| Compound | Space group | Case | lab value | Method | Result |
|---|---|---|---|---|---|
| CuBaSi2O6 | I4/m | - | - | r2SCAN | total magnetic moment per atom 0.0 Bohr magnetons per atom |
| FeCaF6 | Cc | - | - | r²SCAN+U | heat of formation -2.9 eV atom⁻¹ |
| Co4MnP | P3m1 | - | - | r2SCAN | theoretical E_gap 0.0 eV |
| CoFe2 | P-3m1 | - | CoFe2 (phase not stated): saturation magnetisation = 2.43 T (298 K, saturation induction, approximate composition) | r2SCAN | maximum local magnetic moment 2.84 μB; saturation magnetisation μ_0M_s 2.48 T; magnitude of the spin polarisation P at the Fermi energy 26 %; energy advantage of parallel spin alignment over the best alternative arrangement 270 meV per magnetic atom |
| HgSr2F6 | P-62m | - | - | r²SCAN+rVV10 | total magnetic moment per atom 0.0 Bohr magnetons per atom |
| AlNaK2F6 | Fm-3m | - | - | r²SCAN0 | heat of formation -3.6 eV atom⁻¹ |
| Ni4O5 | C2/m | - | - | HSE06 | E_g (HSE06) 0.00 eV |
| Al2FeO4 | I4_1/amd | element: Fe | - | r²SCAN+U+V | average Hubbard interaction ⟨U⟩ by the linear-response (LR) method at the r2SCAN level 6.67 eV; average metal–ligand intersite Hubbard V from linear response (r2SCAN) 1.15 eV |